{"compound": "ordered Ta0.25Nb0.75C", "space_group": "Pm-3m, cubic", "method": "PW91", "remark": "doubtful: it includes the strain energy of another functional's geometry", "alloy formation enthalpy from the Fm-3m parent compounds TaC and NbC [meV/atom]": -2.369}